1. In-Zn-O in the amorphous phase (In:Zn at. ratio 5:1), O atom (bonded to 4 In; 3.60 Å from the defect) at an O vacancy (charge 0; the missing O was bonded to 2 In and 1 Zn; nearest metals In at 1.2 Å, In at 2.1 Å, Zn at 2.2 Å, Zn at 3.1 Å and In at 3.4 Å): DFT (r2SCAN) (remark: not checked against measurements; a learned potential made the glass; with the core hole its sign may differ) initial-state contribution to the O 1s binding energy shift from the average over O atoms in the defect-free film 0.34 eV, initial-state O 1s core-level shift (CLS) from the same atom's binding energy in the pristine structure 0.03 eV
2. amorphous In-Ga-Zn-O (In:Ga:Zn = 3:1:2), O atom (bonded to 2 In and 1 Ga; 2.93 Å from the defect) at an O vacancy (charge +2; the missing O was bonded to 2 In and 1 Zn; nearest metals Zn at 2.2 Å, In at 2.6 Å, In at 2.6 Å, Zn at 2.9 Å and In at 3.1 Å): DFT (r2SCAN) (remark: not checked against measurements; a learned potential made the glass; without the cell's charged background, about 0.2 eV higher per unit of positive charge; with the core hole its sign may differ) initial-state contribution to the O 1s binding energy shift from the average over O atoms in the defect-free film -0.30 eV, initial-state O 1s core-level shift (CLS) from the same atom's binding energy in the pristine structure 0.37 eV
3. Ga-Zn-O in the amorphous phase (Ga:Zn at. ratio 1:2), O atom (neighbours Zn at 1.86 Å (which has 3 O), Zn at 1.95 Å (4 O), Zn at 1.96 Å (4 O), Zn at 2.08 Å (4 O)), defect-free quenched configuration #6: DFT (r2SCAN) (remark: not checked against measurements; a learned potential made the glass) initial-state contribution to the O 1s binding energy shift from the average over O atoms in the defect-free film -0.13 eV
4. amorphous In-Ga-Zn oxide (In:Ga:Zn = 2:1:3), O atom (bonded to 1 In and 3 Zn; 3.28 Å from the defect) at an O vacancy holding one H (charge -1; as H on metal; the missing O was bonded to 1 In and 3 Zn; nearest metals In at 1.6 Å, Zn at 2.0 Å, Zn at 2.0 Å, Zn at 2.2 Å and Zn at 3.1 Å): DFT (r2SCAN) (remark: not checked against measurements; a learned potential made the glass; it may ionize in a larger cell; metals trap two of the electrons, and in HSE06 such forms are almost never as stable as charge +1; without the cell's charged background, about 0.2 eV higher per unit of positive charge; with the core hole its sign may differ) initial-state contribution to the O 1s binding energy shift from the average over O atoms in the defect-free film -0.45 eV, initial-state O 1s core-level shift (CLS) from the same atom's binding energy in the pristine structure 0.15 eV
5. amorphous In-Ga-Zn-O (In:Ga:Zn = 1:4:1), O atom (bonded to 2 In, 1 Ga and 1 Zn; 3.00 Å from the defect) at an O vacancy holding one H (charge +1; as H on metal; the missing O was bonded to 1 In, 2 Ga and 1 Zn; nearest metals Ga at 1.8 Å, In at 2.3 Å, Ga at 2.8 Å, Zn at 2.9 Å and Zn at 3.2 Å): DFT (r2SCAN) (remark: not checked against measurements; a learned potential made the glass; without the cell's charged background, about 0.2 eV higher per unit of positive charge; with the core hole its sign may differ) initial-state contribution to the O 1s binding energy shift from the average over O atoms in the defect-free film -0.09 eV, initial-state O 1s core-level shift (CLS) from the same atom's binding energy in the pristine structure 0.20 eV
6. amorphous In-Ga-Zn-O (In:Ga:Zn = 4:2:3), O atom (bonded to 2 In, 1 Ga and 1 Zn; 3.65 Å from the defect) at an O vacancy holding one H (charge -1; as H on metal; the missing O was bonded to 1 In, 1 Ga and 2 Zn; nearest metals Zn at 1.6 Å, Ga at 1.7 Å, Zn at 2.0 Å, In at 2.6 Å and Zn at 3.2 Å): DFT (r2SCAN) (remark: not checked against measurements; a learned potential made the glass; it may ionize in a larger cell; metals trap two of the electrons, and in HSE06 such forms are almost never as stable as charge +1; without the cell's charged background, about 0.2 eV higher per unit of positive charge; with the core hole its sign may differ) initial-state contribution to the O 1s binding energy shift from the average over O atoms in the defect-free film 0.44 eV, initial-state O 1s core-level shift (CLS) from the same atom's binding energy in the pristine structure -0.13 eV
7. amorphous In-Ga-Zn-O (In:Ga:Zn = 1:2:1), O atom (bonded to 2 In and 1 Ga; 2.99 Å from the defect) at an O vacancy holding one H (charge +1; as H on metal; the missing O was bonded to 1 In and 2 Ga; nearest metals Ga at 1.6 Å, Ga at 2.8 Å, In at 2.8 Å, In at 2.9 Å and Zn at 3.2 Å): DFT (r2SCAN) (remark: not checked against measurements; a learned potential made the glass; without the cell's charged background, about 0.2 eV higher per unit of positive charge; with the core hole its sign may differ) initial-state contribution to the O 1s binding energy shift from the average over O atoms in the defect-free film 0.15 eV, initial-state O 1s core-level shift (CLS) from the same atom's binding energy in the pristine structure -0.05 eV
8. Ga-Zn-O in the amorphous phase (Ga:Zn at. ratio 1:1), O atom (bonded to 1 Ga and 3 Zn; 3.52 Å from the defect) at an O vacancy holding two H (charge 0; as two H on metals; the missing O was bonded to 2 Ga and 1 Zn; nearest metals Ga at 1.7 Å, Ga at 2.9 Å, Ga at 3.1 Å, Zn at 3.6 Å and Ga at 3.7 Å): DFT (r2SCAN) (remark: not checked against measurements; a learned potential made the glass; includes a lasting rearrangement of the glass; with the core hole its sign may differ) initial-state contribution to the O 1s binding energy shift from the average over O atoms in the defect-free film 1.05 eV, initial-state O 1s core-level shift (CLS) from the same atom's binding energy in the pristine structure 0.45 eV
9. amorphous In-Ga-Zn-O (In:Ga:Zn = 2:1:2), O atom (bonded to 1 In, 1 Ga and 1 Zn; 3.24 Å from the defect) at interstitial H (charge -1; as H on metal; nearest metals Zn at 1.7 Å, Ga at 2.0 Å, Zn at 2.0 Å, Ga at 3.1 Å and Zn at 3.2 Å): DFT (r2SCAN) (remark: not checked against measurements; a learned potential made the glass; usually not the lowest form at this charge; without the cell's charged background, about 0.2 eV higher per unit of positive charge; with the core hole its sign may differ) initial-state contribution to the O 1s binding energy shift from the average over O atoms in the defect-free film -0.23 eV, initial-state O 1s core-level shift (CLS) from the same atom's binding energy in the pristine structure 0.16 eV
10. amorphous In-Ga-Zn-O (In:Ga:Zn = 3:1:1), O atom (neighbours Zn at 1.99 Å (which has 4 O), In at 2.15 Å (5 O), In at 2.15 Å (5 O), In at 2.17 Å (6 O); 2.56 Å from the defect) at an O vacancy (charge 0; the missing O was bonded to 4 In; nearest metals In at 1.8 Å, In at 2.1 Å, In at 2.4 Å, In at 2.6 Å and In at 3.8 Å): DFT (r2SCAN) (remark: not checked against measurements; a learned potential made the glass; with the core hole its sign may differ) initial-state contribution to the O 1s binding energy shift from the average over O atoms in the defect-free film 0.29 eV, initial-state O 1s core-level shift (CLS) from the same atom's binding energy in the pristine structure 0.37 eV
11. amorphous In-Ga oxide (In:Ga = 1:2), O atom (bonded to 1 In and 2 Ga; 2.22 Å from the defect) at an O vacancy holding one H (charge -1; as H on metal; the missing O was bonded to 2 In and 2 Ga; nearest metals In at 1.8 Å, Ga at 2.0 Å, In at 2.1 Å, Ga at 2.5 Å and Ga at 3.7 Å): DFT (r2SCAN) (remark: not checked against measurements; a learned potential made the glass; metals trap two of the electrons, and in HSE06 such forms are almost never as stable as charge +1; without the cell's charged background, about 0.2 eV higher per unit of positive charge; with the core hole its sign may differ) initial-state contribution to the O 1s binding energy shift from the average over O atoms in the defect-free film -0.12 eV, initial-state O 1s core-level shift (CLS) from the same atom's binding energy in the pristine structure -0.09 eV
12. In-Ga-O in the amorphous phase (In:Ga at. ratio 2:1), O atom (bonded to 2 In and 1 Ga; to 2 In and 2 Ga without the defect; 3.40 Å from the defect) at interstitial H (charge -1; as a hydroxyl; nearest metals In at 2.8 Å, In at 2.9 Å, Ga at 2.9 Å, In at 3.0 Å and In at 3.1 Å): DFT (r2SCAN) (remark: not checked against measurements; a learned potential made the glass; metals trap two of the electrons, and in HSE06 such forms are almost never as stable as charge +1; includes a lasting rearrangement of the glass; without the cell's charged background, about 0.2 eV higher per unit of positive charge; with the core hole its sign may differ) initial-state contribution to the O 1s binding energy shift from the average over O atoms in the defect-free film -0.24 eV, initial-state O 1s core-level shift (CLS) from the same atom's binding energy in the pristine structure -0.45 eV
13. amorphous In-Ga-Zn-O (In:Ga:Zn = 1:1:4), O atom (bonded to 1 Ga and 3 Zn; 2.86 Å from the defect) at interstitial H (charge -1; as a hydroxyl; nearest metals Zn at 2.3 Å, Zn at 2.5 Å, Zn at 2.5 Å, Zn at 2.6 Å and Zn at 2.9 Å): DFT (r2SCAN) (remark: not checked against measurements; a learned potential made the glass; metals trap two of the electrons, and in HSE06 such forms are almost never as stable as charge +1; includes a lasting rearrangement of the glass; without the cell's charged background, about 0.2 eV higher per unit of positive charge; with the core hole its sign may differ) initial-state contribution to the O 1s binding energy shift from the average over O atoms in the defect-free film 0.52 eV, initial-state O 1s core-level shift (CLS) from the same atom's binding energy in the pristine structure 0.04 eV
14. In-Ga-O in the amorphous phase (In:Ga at. ratio 3:1), O atom (bonded to 4 In; 3.46 Å from the defect) at an O vacancy holding one H (charge -1; as H on metal; the missing O was bonded to 4 In; nearest metals In at 1.7 Å, In at 2.3 Å, In at 2.4 Å, In at 2.7 Å and In at 3.2 Å): DFT (r2SCAN) (remark: not checked against measurements; a learned potential made the glass; it may ionize in a larger cell; metals trap two of the electrons, and in HSE06 such forms are almost never as stable as charge +1; without the cell's charged background, about 0.2 eV higher per unit of positive charge; with the core hole its sign may differ) initial-state contribution to the O 1s binding energy shift from the average over O atoms in the defect-free film 0.02 eV, initial-state O 1s core-level shift (CLS) from the same atom's binding energy in the pristine structure -0.20 eV
15. amorphous In-Ga-Zn-O (In:Ga:Zn = 2:3:1), O atom (neighbours Ga at 1.91 Å (which has 4 O), Ga at 2.12 Å (4 O), In at 2.15 Å (5 O), In at 2.57 Å (6 O); 2.4 Å from the defect) at an O vacancy (charge 0; the missing O was bonded to 2 In and 2 Ga; nearest metals In at 1.9 Å, Ga at 1.9 Å, Ga at 2.4 Å, In at 2.4 Å and In at 3.6 Å): DFT (r2SCAN) (remark: not checked against measurements; a learned potential made the glass; with the core hole its sign may differ) initial-state contribution to the O 1s binding energy shift from the average over O atoms in the defect-free film 0.74 eV, initial-state O 1s core-level shift (CLS) from the same atom's binding energy in the pristine structure 0.28 eV
16. amorphous In-Ga-Zn oxide (In:Ga:Zn = 3:2:1), O atom (bonded to 3 In and 1 Ga; 3.27 Å from the defect) at an O vacancy holding one H (charge -1; as H on metal; the missing O was bonded to 1 In, 2 Ga and 1 Zn; nearest metals Ga at 1.8 Å, In at 1.9 Å, Ga at 2.3 Å, Zn at 2.3 Å and Ga at 3.5 Å): DFT (r2SCAN) (remark: not checked against measurements; a learned potential made the glass; metals trap two of the electrons, and in HSE06 such forms are almost never as stable as charge +1; without the cell's charged background, about 0.2 eV higher per unit of positive charge; with the core hole its sign may differ) initial-state contribution to the O 1s binding energy shift from the average over O atoms in the defect-free film -0.01 eV, initial-state O 1s core-level shift (CLS) from the same atom's binding energy in the pristine structure -0.22 eV
17. amorphous Ga-Zn oxide (Ga:Zn = 2:1), O atom (bonded to 3 Ga; 3.98 Å from the defect) at interstitial H (charge -1; as H on metal; nearest metals Zn at 1.6 Å, Zn at 1.7 Å, Zn at 2.8 Å, Ga at 3.0 Å and Zn at 3.1 Å): DFT (r2SCAN) (remark: not checked against measurements; a learned potential made the glass; usually not the lowest form at this charge; without the cell's charged background, about 0.2 eV higher per unit of positive charge; with the core hole its sign may differ) initial-state contribution to the O 1s binding energy shift from the average over O atoms in the defect-free film -0.43 eV, initial-state O 1s core-level shift (CLS) from the same atom's binding energy in the pristine structure -0.04 eV
18. amorphous In-Ga oxide (In:Ga = 1:1), O atom (bonded to 2 In and 2 Ga; 3.29 Å from the defect) at an O vacancy with one H 3.2 Å away (charge -1; as H on metal; the missing O was bonded to 3 In and 1 Ga; the metals nearest to the vacant site are Ga at 1.7 Å, In at 1.8 Å, In at 2.5 Å, Ga at 3.6 Å and Ga at 3.7 Å): DFT (r2SCAN) (remark: not checked against measurements; a learned potential made the glass; metals trap two of the electrons, and in HSE06 such forms are almost never as stable as charge +1; without the cell's charged background, about 0.2 eV higher per unit of positive charge; with the core hole its sign may differ) initial-state contribution to the O 1s binding energy shift from the average over O atoms in the defect-free film 0.47 eV, initial-state O 1s core-level shift (CLS) from the same atom's binding energy in the pristine structure 0.05 eV
19. In-Ga-O in the amorphous phase (In:Ga at. ratio 1:5), O atom (bonded to 2 In and 1 Ga; 2.87 Å from the defect) at an O vacancy holding one H (charge +1; as H on metal; the missing O was bonded to 1 In and 2 Ga; nearest metals Ga at 1.6 Å, Ga at 2.0 Å, In at 2.5 Å, Ga at 3.3 Å and Ga at 3.6 Å): DFT (r2SCAN) (remark: not checked against measurements; a learned potential made the glass; without the cell's charged background, about 0.2 eV higher per unit of positive charge; with the core hole its sign may differ) initial-state contribution to the O 1s binding energy shift from the average over O atoms in the defect-free film -0.10 eV, initial-state O 1s core-level shift (CLS) from the same atom's binding energy in the pristine structure 0.20 eV
20. amorphous In-Ga-Zn-O (In:Ga:Zn = 5:1:6), O atom (bonded to 1 In and 3 Zn; 2.92 Å from the defect) at an O vacancy with one H 2.6 Å away (charge -1; as H on metal; the missing O was bonded to 2 In and 2 Zn; the metals nearest to the vacant site are In at 1.6 Å, In at 1.9 Å, Zn at 2.6 Å, Zn at 2.7 Å and Zn at 2.9 Å): DFT (r2SCAN) (remark: not checked against measurements; a learned potential made the glass; it may ionize in a larger cell; metals trap two of the electrons, and in HSE06 such forms are almost never as stable as charge +1; without the cell's charged background, about 0.2 eV higher per unit of positive charge; with the core hole its sign may differ) initial-state contribution to the O 1s binding energy shift from the average over O atoms in the defect-free film -0.03 eV, initial-state O 1s core-level shift (CLS) from the same atom's binding energy in the pristine structure 0.23 eV
21. amorphous In-Ga-Zn-O (In:Ga:Zn = 1:1:2), O atom (bonded to 1 Ga and 2 Zn; to 1 In, 1 Ga and 2 Zn without the defect; 2.80 Å from the defect) at an O vacancy (charge 0; the missing O was bonded to 1 In and 2 Zn; nearest metals Zn at 1.9 Å, Zn at 2.0 Å, Ga at 2.7 Å, In at 2.7 Å and Zn at 3.5 Å): DFT (r2SCAN) (remark: not checked against measurements; a learned potential made the glass; with the core hole its sign may differ) initial-state contribution to the O 1s binding energy shift from the average over O atoms in the defect-free film -0.09 eV, initial-state O 1s core-level shift (CLS) from the same atom's binding energy in the pristine structure -0.33 eV
22. amorphous In-Zn oxide (In:Zn = 1:5), O atom (bonded to 2 In and 2 Zn; 2.83 Å from the defect) at interstitial H (charge -1; as H on metal; nearest metals Zn at 1.6 Å, Zn at 1.7 Å, Zn at 2.4 Å, Zn at 2.5 Å and In at 3.1 Å): DFT (r2SCAN) (remark: not checked against measurements; a learned potential made the glass; usually not the lowest form at this charge; without the cell's charged background, about 0.2 eV higher per unit of positive charge; with the core hole its sign may differ) initial-state contribution to the O 1s binding energy shift from the average over O atoms in the defect-free film 0.16 eV, initial-state O 1s core-level shift (CLS) from the same atom's binding energy in the pristine structure 0.02 eV
23. In-Zn-O in the amorphous phase (In:Zn at. ratio 2:1), O atom (bonded to 3 In; 3.39 Å from the defect) at an O vacancy (charge +2; the missing O was bonded to 4 In and 1 Zn; nearest metals In at 2.3 Å, In at 2.3 Å, Zn at 2.4 Å, In at 2.4 Å and In at 2.5 Å): DFT (r2SCAN) (remark: not checked against measurements; a learned potential made the glass; without the cell's charged background, about 0.2 eV higher per unit of positive charge; with the core hole its sign may differ) initial-state contribution to the O 1s binding energy shift from the average over O atoms in the defect-free film -0.04 eV, initial-state O 1s core-level shift (CLS) from the same atom's binding energy in the pristine structure 0.05 eV
24. amorphous In-Ga-Zn-O (In:Ga:Zn = 10:1:1), O atom (bonded to 4 In; 3.48 Å from the defect) at interstitial H (charge -1; as a hydroxyl; nearest metals In at 2.6 Å, In at 2.6 Å, In at 2.7 Å, In at 2.8 Å and In at 3.1 Å): DFT (r2SCAN) (remark: not checked against measurements; a learned potential made the glass; it may ionize in a larger cell; metals trap two of the electrons, and in HSE06 such forms are almost never as stable as charge +1; without the cell's charged background, about 0.2 eV higher per unit of positive charge; with the core hole its sign may differ) initial-state contribution to the O 1s binding energy shift from the average over O atoms in the defect-free film 0.42 eV, initial-state O 1s core-level shift (CLS) from the same atom's binding energy in the pristine structure -0.02 eV